Computed values

With r2SCAN, we obtain for the indium-fluorine pair (In_Hf–F_O) in monoclinic HfO₂ (P2₁/c) (q = -2, 3-fold coordinated O site, host O–Hf bond lengths 2.04–2.14 Å) an atoms-in-molecules (AIM) charge of one hafnium atom 4.4 Å from the defect's center of 2.63 e.